Computed values

Compound  Symmetry  measured  Method  Voigt–Reuss–Hill shear modulus [GPa]  Young's modulus (Voigt–Reuss–Hill average) [GPa]  ΔE relative to the ZB phase [meV per atom]
hexagonal indium antimonide  P6$_{3}$/mmc, #194  InSb (zincblende, F-43m): shear modulus 24.2 GPa (isotropic polycrystal average), Young's modulus 61.9 GPa (isotropic polycrystal average)  PET-OMat-S (machine-learned potential)  5.94  17.04  163.5